Q: What does PBEsol + Kubo-Greenwood give for random substitution of aluminum by chlorine in titanium aluminide (TiAl) in P4/mmm, tetragonal (5.9 per 100 lattice sites, or 12% of the Al sites, atoms at rest, averaged over directions) (remark: many defects may have changed form on relaxing)?
A: The ρ_0 is 70.3 micro-ohm cm and the specific residual resistivity of the defects ρ_0/c is 12 μΩ cm per % of sites.

Task: estimate the r²SCAN + Kubo-Greenwood on PBEsol geometries result for randomly placed Ag atoms on Cu sites in Cu in Fm-3m (25.0 per 100 lattice sites, atoms at rest, averaged over directions).
Answer: ρ_0 1.4 micro-ohm cm and specific residual resistivity of the defects ρ_0/c 0.056 μΩ cm per % of sites

Q: What does LDA + Kubo-Greenwood on PBEsol geometries give for randomly placed interstitial O atoms in VSi2 in P6222 (12.2 per 100 lattice sites, begun with parallel moments, atoms at rest, averaged over directions, two spin channels in parallel) (remark: not checked against measurements; spin mixing could raise it; the true value may be far higher, owing to localization; the host has few or slow carriers, so it may be off severalfold; the interstitials may not be on their most stable site; another site could change it twofold or more)?
A: The ρ_0 is 306 micro-ohm cm and the specific residual resistivity of the defects ρ_0/c is 25 μΩ cm per % of sites.

Q: What does PBEsol + Kubo-Greenwood give for random substitution of aluminum by magnesium in scandium trialuminide (Al3Sc) in Pm-3m, cubic (12.0 per 100 lattice sites, or 16% of the Al sites, atoms at rest, averaged over directions)?
A: The ρ_0 is 21.8 micro-ohm cm and the specific residual resistivity of the defects ρ_0/c is 1.8 μΩ cm per % of sites.